Calculated properties

According to HSE06 on r2SCAN geometries, a Ga atom (bonded to 4 O at 1.83 to 1.86 Å) in InGaZnO<sub>4</sub> in a low-density amorphous state at 5.24 g/cm³ (defect-free quenched configuration #8) (remark: such values missed their lab check; a learned potential made the glass) has a ⁷¹Ga QCC (C_Q) of -12.9 MHz. According to LAK on r2SCAN geometries, a Ga atom (bonded to 5 O; 3.99 Å from the defect) at interstitial H (charge +1; as a hydroxyl; nearest metals Ga at 2.4 Å, Ga at 2.5 Å, In at 2.5 Å, Ga at 2.8 Å and Ga at 2.9 Å) in indium gallium oxide (amorphous, 1 In per 5 Ga) (remark: such values missed their lab check; a learned potential made the glass) has a ⁷¹Ga QCC (C_Q) of -15.9 MHz. At the LAK on r2SCAN geometries level, a Ga atom (bonded to 5 O; 2.65 Å from the defect) at interstitial H (charge +1; as a hydroxyl; nearest metals Zn at 2.3 Å, In at 2.6 Å, Ga at 2.7 Å, In at 2.7 Å and In at 2.9 Å) in amorphous In-Ga-Zn oxide (In:Ga:Zn = 4:1:1) (remark: such values missed their lab check; a learned potential made the glass; includes a lasting rearrangement of the glass) shows a ⁷¹Ga QCC (C_Q) of -9.9 MHz. At the r²SCAN level, a Ga atom (bonded to 4 O; 3.32 Å from the defect) at interstitial H (charge -1; as H on metal; nearest metals Zn at 1.6 Å, Zn at 1.8 Å, Zn at 2.6 Å, Ga at 2.9 Å and Zn at 3.2 Å) in gallium zinc oxide (amorphous, 1 Ga per 5 Zn) (remark: such values missed their lab check; a learned potential made the glass; usually not the lowest form at this charge) shows a ⁷¹Ga QCC (C_Q) of -12.8 MHz and a quadrupole asymmetry parameter η of 0.56. At the r²SCAN level, a Ga atom (neighbours O at 1.85, 1.89, 1.95 and 2.02 Å; H at 1.64 Å; nearest metal Ga at 3.17 Å; 1.64 Å from the defect) at interstitial H (charge -1; as H on metal; nearest metals Ga at 1.6 Å, Ga at 1.7 Å, Ga at 2.5 Å, Ga at 2.6 Å and Ga at 3.2 Å) in amorphous Ga<sub>2</sub>O<sub>3</sub> (a-Ga<sub>2</sub>O<sub>3</sub>) (remark: such values missed their lab check; a learned potential made the glass; usually not the lowest form at this charge) shows a ⁷¹Ga QCC (C_Q) of -21.1 MHz and a quadrupole asymmetry parameter η of 0.62. According to HSE06 on r2SCAN geometries, a Ga atom (bonded to 4 O; 3.67 Å from the defect) (the lower in coupling of 2 such) at an O vacancy holding one H (charge -1; as H on metal; the missing O was bonded to 2 Ga and 2 Zn; nearest metals Ga at 1.8 Å, Zn at 2.6 Å, Zn at 2.8 Å, Zn at 3.3 Å and Zn at 3.4 Å) in gallium zinc oxide (amorphous, 1 Ga per 2 Zn) (remark: such values missed their lab check; a learned potential made the glass; metals trap two of the electrons, and in HSE06 such forms are almost never as stable as charge +1; includes a lasting rearrangement of the glass) has a ⁷¹Ga QCC (C_Q) of -11.8 MHz. According to r²SCAN, a Ga atom (bonded to 4 O; 3.99 Å from the defect) at an O vacancy holding two H (charge 0; as two H on metals; the missing O was bonded to 1 In, 1 Ga and 2 Zn; nearest metals Zn at 1.7 Å, Ga at 1.9 Å, Zn at 2.3 Å, In at 2.4 Å and Zn at 3.5 Å) in amorphous multicomponent oxide with In, Ga and Zn cations in a mole ratio of 1:3:2 (remark: such values missed their lab check; a learned potential made the glass) has a ⁷¹Ga QCC (C_Q) of 18.7 MHz and a quadrupole asymmetry parameter η of 0.69. At the r²SCAN level, a Ga atom (bonded to 5 O at 1.82 to 2.32 Å) in gallium zinc oxide (amorphous, 1 Ga per 1 Zn) (defect-free quenched configuration #1) (remark: such values missed their lab check; a learned potential made the glass) shows a ⁷¹Ga QCC (C_Q) of -25.9 MHz and a quadrupole asymmetry parameter η of 0.60. At the HSE06 on r2SCAN geometries level, a Ga atom (bonded to 4 O; 2.64 Å from the defect) at interstitial H (charge -1; as a hydroxyl; nearest metals Zn at 2.3 Å, In at 2.5 Å, Ga at 2.6 Å, In at 2.8 Å and In at 3.4 Å) in amorphous In-Ga-Zn oxide (In:Ga:Zn = 3:2:1) (remark: such values missed their lab check; a learned potential made the glass; it may ionize in a larger cell; metals trap two of the electrons, and in HSE06 such forms are almost never as stable as charge +1) shows a ⁷¹Ga QCC (C_Q) of 8.7 MHz. According to LAK on r2SCAN geometries, a Ga atom (bonded to 4 O; 3.52 Å from the defect) at an O vacancy holding one H (charge -1; as H on metal; the missing O was bonded to 3 In; nearest metals In at 1.6 Å, In at 2.1 Å, Ga at 3.1 Å, In at 3.5 Å and In at 3.6 Å) in amorphous In-Ga oxide (In:Ga = 1:1) (remark: such values missed their lab check; a learned potential made the glass; it may ionize in a larger cell; metals trap two of the electrons, and in HSE06 such forms are almost never as stable as charge +1) has a ⁷¹Ga QCC (C_Q) of 13.6 MHz. According to r2SCAN with semicore states, a Ga atom (bonded to 5 O at 1.86 to 2.14 Å) in amorphous multicomponent oxide with In, Ga and Zn cations in a mole ratio of 4:2:3 (defect-free quenched configuration #3) (remark: such values missed their lab check; a learned potential made the glass) has a ⁷¹Ga QCC (C_Q) of -20.0 MHz. According to HSE06 on r2SCAN geometries, a Ga atom (bonded to 4 O; 2.46 Å from the defect) at an O vacancy (charge +2; the missing O was bonded to 3 Ga; nearest metals Ga at 2.5 Å, Ga at 2.6 Å, Ga at 2.8 Å, Zn at 3.5 Å and Ga at 3.6 Å) in amorphous multicomponent oxide with In, Ga and Zn cations in a mole ratio of 1:2:1 (remark: such values missed their lab check; a learned potential made the glass; includes a lasting rearrangement of the glass) has a ⁷¹Ga QCC (C_Q) of 23.8 MHz.